Calculated properties

crystal  space group  method  size of the largest magnetic moment inside any manganese atomic sphere [μ_B]
Ag4Mn3O8  R32, #155  hybrid DFT (HSE06)  2.66